- tungsten oxide (WO3) (space group #14), +1.2% [001]/[010] shear strain: PET-OMat-S (machine-learned potential) (remark: without LO-TO splitting) highest optical phonon frequency at Γ 1010 1/cm